formula  space group  case  theory  remark  direction-averaged hole mass mh (harmonic mean) [m_0]
ordered LaCN2Br0.5Cl0.5  Pm  m/n superlattice, m = 1, n = 1  r²SCAN  doubtful  5.073
ordered Cs0.5K0.5AuCl4  P-1  m/n superlattice, m = 2, n = 2  PBEsol  doubtful  5.036
matlockite-type BaFI  P4/nmm  -  r²SCAN  doubtful  1.021
GeC  Cmmm  -  PBEsol  doubtful: the gap is so narrow that the bands may be inverted  0.070